Simulation summary

Task: estimate the r2SCAN result for Mn$_4$Co$_3$HgO$_{12}$ (Im-3, cubic).
Answer: magnetization M 1.0 μB per atom

Q: What does HSEsol give for MnInCl$_3$ (R3m, rhombohedral) (remark: not the ground state)?
A: The magnetization M is 1.0 μB per atom.